ordered AlAs₀.₂₅P₀.₇₅ [No. 215] by PET-OMat-S+D3(BJ) (machine-learned potential) => enthalpy of formation -0.5 eV/atom
Al3S2 [R32] by SCAN (remark: doubtful: it includes the strain energy of another functional's geometry) => enthalpy of formation -0.2 eV/atom
NiMo [No. 221] by GGA-PBE => enthalpy of formation 0.3 eV/atom
Ru2Al3 [I4/mmm] by PET-MAD-S 1.6 (machine-learned potential) => enthalpy of formation -0.8 eV/atom
WSi [Pm-3m] by GGA-PBEsol => enthalpy of formation 0.1 eV/atom
HfRuNiSi₂ [No. 119] by revPBE => enthalpy of formation -0.7 eV/atom
B2NP [Cm] by PET-OMat-S+D3(BJ) (machine-learned potential) => enthalpy of formation -0.4 eV/atom
Ti2WRu3 [P4/mmm] by vdW-DF-cx (remark: doubtful: it includes the strain energy of another functional's geometry) => enthalpy of formation -0.4 eV/atom
Ti₂MoAl₅ [No. 123] by r²SCAN => enthalpy of formation -0.4 eV/atom
TaMo₂Pt [No. 131] by GGA-PBEsol => enthalpy of formation -0.2 eV/atom
cubic Laves phase SrPt₂ by SevenNet-0 (machine-learned potential) => enthalpy of formation -0.9 eV/atom
Rb4Br3F [Pm-3m] by revPBE => enthalpy of formation -2.2 eV/atom
rock-salt GeS [Fm-3m] by WC => enthalpy of formation -0.3 eV/atom; vs expt.: GeS (orthorhombic, Pnma): formation enthalpy = -69 kJ/mol, or -0.358 eV/atom
AuCuIn [No. 216] by GGA-PBEsol => enthalpy of formation 0.0 eV/atom
In₄SbN₃ [No. 215] by LDA => enthalpy of formation 0.2 eV/atom
calcium dicarbide-I by LDA => enthalpy of formation 0.2 eV/atom; vs expt.: formation enthalpy = -59.8 kJ/mol (C11, 298 K)
ScAuGe [No. 186] by PET-OMat-S (machine-learned potential) => enthalpy of formation -0.7 eV/atom
AlNbCN [No. 156] by AM05 => enthalpy of formation -0.4 eV/atom
Rh3Ag [P4/mmm] by GGA-PBEsol => enthalpy of formation 0.1 eV/atom
CsCl-type RuSi [Pm-3m] by GGA-PBEsol => enthalpy of formation -0.7 eV/atom; vs expt.: RuSi (phase not stated): formation enthalpy = -84.5 kJ/mol, or -0.438 eV/atom (298 K)
TiNbC₂ [No. 123] by GGA-PBEsol => enthalpy of formation -0.8 eV/atom
Al₃BN₄ [No. 215] by GGA-PBE => enthalpy of formation -1.1 eV/atom
Ga₂AlP₂As [No. 119] by GGA-PBEsol => enthalpy of formation -0.4 eV/atom
NbMo₂Pt [No. 131] by PET-MAD-S 1.6 (machine-learned potential) => enthalpy of formation -0.2 eV/atom
HfZrNb2N4 [Cmmm] by GGA-PBE (remark: doubtful: it includes the strain energy of another functional's geometry) => enthalpy of formation -1.4 eV/atom
Zr₂TiN₃ [No. 164] by r²SCAN => enthalpy of formation -1.9 eV/atom
WVSi₄ [No. 123] by GGA-PBE => enthalpy of formation -0.4 eV/atom
AlTaCN [No. 156] by PET-MAD-S 1.6 (machine-learned potential) => enthalpy of formation -0.7 eV/atom
RhCuTi₂ [No. 123] by LDA (remark: doubtful: it includes the strain energy of another functional's geometry) => enthalpy of formation -0.4 eV/atom
ordered Ta₀.₅Nb₀.₅W [No. 47] by TPSS (remark: doubtful: it includes the strain energy of another functional's geometry) => enthalpy of formation 0.0 eV/atom
ordered Cs₀.₇₅Rb₀.₂₅H [No. 221] by PBE+D4 => enthalpy of formation -0.3 eV/atom
trinickel nitride [No. 182] by PET-OMat-S (machine-learned potential) => enthalpy of formation 0.0 eV/atom